[transition-state theory on HSE06-D3(BJ)//r2SCAN+rVV10] α-cristobalite SiO2(101) surface with 4.9 NH2 groups per nm², reaction N-H* + RuO4 → N-RuO3(OH)*, 1.63 nm² cell, gas at 10 Pa (remark: r2SCAN+rVV10 missed its lab check on sticking probabilities; its electronic state is in doubt; the slab has a lower form; the surface is metastable, as it has a lower form): Arrhenius E_a of the reaction from the adsorbed state at 250 °C = 1.37 eV, lg(k/s⁻¹) for the reaction starting from the adsorbed state, 250 °C = -0.8, common logarithm of the rate coefficient for the reverse process (per second) at 250 °C = 8.2, log10(forward TOF / s⁻¹) at 250 °C, without the back reaction = -8.9